DFT results

When SrCu3Mn4O12 in Im-3 is calculated with r2SCAN+U, the shear modulus G is 129 GPa, the Young's modulus of elasticity is 322 GPa, the Poisson ratio is 0.25, the crystal density is 6.02 g cm⁻³, the inverse volume compressibility is 213 GPa and the elastic anisotropy index Aᵁ is 0.09.